Computed values

formula; space group; system; functional; remark; result
CaPdO3; P63/mmc; -; r2SCAN; -; formation energy -1.5 eV per atom
monoclinic In3Ga5P7Sb; #6; -; LAK; doubtful: the gap is so narrow that the bands may be inverted; hole mass (harmonic mean over directions) 0.250 m_e
monoclinic bismuth indium titanium telluride BiIn2TiTe6; #8; -; LDA; -; density of states within about 0.2 eV of the Fermi level 0.497 states/eV per atom
tetragonal intermetallic Hf5Au3; #123; -; HSE06; -; formation energy -0.4 eV per atom
rhombohedral indium copper oxide InCuO; #166; -; r2SCAN; doubtful: the average over energy may be far from the value at the Fermi level itself, and can even change the other way; density of states within about 0.4 eV of the Fermi level 0.204 states/eV per atom
cubic potassium mercury bromide KHgBr3; #221; -; LDA; -; "density of states within about 0.2 eV of the Fermi level 0.165 states/eV per atom; shear modulus (Hill average) 9.84 GPa; Young's modulus (Hill average) 26.89 GPa; elastic constant C11 57.25 GPa; elastic constant C12 21.67 GPa; elastic constant C44 6.47 GPa"
orthorhombic lithium silver chloride LiAg2Cl3; #65; -; HSE06; -; "onset of strong absorption (10 per μm) 4.989 eV; reflectance at 589 nm 10.42 %; refractive index at 589 nm 1.954; extinction coefficient at 589 nm 0.000; refractive index at 193 nm 2.321; extinction coefficient at 193 nm 1.060"
RbLiCuSe2; I-4m2; -; SevenNet-0 (machine-learned potential); -; formation energy -0.8 eV per atom
tetragonal rubidium copper titanium sulfide Rb2Cu2TiS4; #132; (001) in-plane biaxial strain of -0.5%; PBEsol; -; mean electron effective mass 0.79 electron masses
BaLa4Y4; I4/mmm; -; PET-OMat-S (machine-learned potential); -; formation energy 0.1 eV per atom
tetradymite-type Bi2SeTe2; R-3m; -; rVV10; -; "elastic constant C44 22.67 GPa; Poisson's ratio (Hill average) 0.262"
trigonal sodium lithium zinc telluride NaLiZnTe2; #156; -; PBEsol; -; bulk modulus 28 GPa
orthorhombic intermetallic Co2Pt2Ni; #44; (001) in-plane biaxial strain of -2.25%; PBEsol; -; "lattice constant a 2.574 Å; lattice constant b 3.481 Å; lattice constant c 13.66 Å; density 15.38 g/cm³; mean distance to the nearest neighbour 2.464 Å; shortest distance from Ni to its first shell of neighbours 2.371 Å"
AgSb2Br12; P-1; +1.2% biaxial strain in the (001) plane; HSE06+D3(BJ); -; theoretical band gap 0.0 eV
Mo8Cr; I4/mmm; +2% biaxial strain in the (001) plane; PBEsol; -; "density of states within about 0.2 eV of the Fermi level 0.664 states/eV per atom; mean in-plane stress, positive in tension 10.38 GPa"
monoclinic titanium cobalt ruthenium silicide Ti3Co2RuSi3; #8; -; PET-OMat-S (machine-learned potential); -; lowest optical phonon at the zone centre (negative if imaginary) 106.2 cm⁻¹
trigonal Nb3Cr3C2N4; #156; -; HSE06; -; theoretical band gap 0.0 eV
monoclinic tin silicide SnSi5; #13; -; PET-OMat-S (machine-learned potential); -; lowest optical phonon at the zone centre (negative if imaginary) 83.09 cm⁻¹
triclinic PdRh3Ni4As2P2; #1; -; SevenNet-l3i5 (machine-learned potential); -; volume 13 Å³ per atom
rhombohedral barium gadolinium sulfide BaGdS2; #166; (0001) in-plane biaxial strain of -2.4%; LDA; -; net magnetic moment 1.7 μB per atom
C15 UMn2; -; -; PBEsol; doubtful; "density of states within about 0.2 eV of the Fermi level 1.782 states/eV per atom; spin polarisation near the Fermi level 5.28 %; largest spin moment on one atom 1.213 μB"
In3S4; C2/m; -; r2SCAN; -; "density 4.844 g/cm³; mean distance to the nearest neighbour 2.599 Å; lattice constant a 14.04 Å; lattice constant b 3.832 Å; lattice constant c 6.550 Å; β of the conventional cell 113.2 °"
orthorhombic intermetallic SrCaMg2Ag4; #25; (010) in-plane biaxial strain of +1.2%; r2SCAN; -; volume 25 Å³ per atom
tetragonal germanium disulfide; #137; pressurized to 2 GPa; r2SCAN; -; mean electron effective mass 0.24 electron masses
orthorhombic magnesium cadmium hafnium oxide MgCdHfO4; #74; in the unit cell of MgZnHfO4; GW (G₀W₀@r²SCAN); -; theoretical band gap 5.0 eV
tetragonal intermetallic FeAlSn; #107; -; PBEsol; -; net magnetic moment 0.3 μB per atom
trigonal yttrium silver antimonide YAg3Sb2; #164; -; SevenNet-0 (machine-learned potential); without LO-TO splitting; highest zone-center phonon frequency 126 cm⁻¹
HfOI2; R3m; at 0.5 GPa; PBE0; -; "onset of strong absorption (10 per μm) 3.983 eV; reflectance at 589 nm 20.79 %; refractive index at 589 nm 2.676; extinction coefficient at 589 nm 0.000; refractive index at 193 nm 2.087; extinction coefficient at 193 nm 1.297"
hexagonal intermetallic IrNi5; #189; (0001) in-plane biaxial strain of -0.75%; rMS-RPBEl; -; net magnetic moment 0.7 μB per atom
orthorhombic calcium vanadium oxide Ca2VO4; #55; FM; rMS-RPBEl; -; net magnetic moment 0.1 μB per atom
monoclinic Ga3AsSeS2; #8; -; rev-vdW-DF2; -; volume 23 Å³ per atom
rhombohedral scandium yttrium gallium nitride Sc3Y2Ga2N7; #160; -; CHGNet 0.3.0+D3(BJ) (machine-learned potential); -; volume 12 Å³ per atom